DFT results

Sn2SSe3 (space group P2/m) / optB88-vdW / mh* (harmonic average over directions): 0.604 m_e
GeSi2O6 (space group C2) / LDA / average volume per atom: 12.1 Å3/atom